Computed values

## C15 Bi2Rb
r2SCAN+rVV10 results
absorption of a small sphere in water (400 to 700 nm): 58 μm²/μm³
absorption of a small sphere in water (700 to 1350 nm): 1.2 μm²/μm³